First-principles data

## TaNbRu₆ (P4/mmm), under +3.6% shear between [001] and [110]
PBEsol results
density of states N(E) averaged over approximately EF ± 0.2 eV: 1.135 states/eV per atom
E(ε) − E(0): 11.03 meV/atom
shear stress τ: 6.780 GPa

## TiTa (P4/mmm)
PBE results
density of states N(E) averaged over approximately EF ± 0.2 eV: 1.592 states/eV per atom